- silicon-rich a-SiN:H ([H] = 13 at.%, cell composition Si52N56H16), reaction Si-H + H2 → Si-H + H2 of one molecule with one Si-H bond, at one Si–H bond of length 1.48 Å chosen for an energetically low product, with nearest neighbours 2 H and 2 N for the attacked atom and 1 Si for the leaving atom: rev-vdW-DF2 on r²SCAN+rVV10 geometries (remark: the same calculation in r2SCAN+rVV10 missed its lab check on reaction energies; the glass is a bond-switching model; an exchange, so it measures only a rearrangement of the glass) reaction energy (from the free gas and the empty glass, with the by-product removed to the gas, negative if favourable) 0.00 eV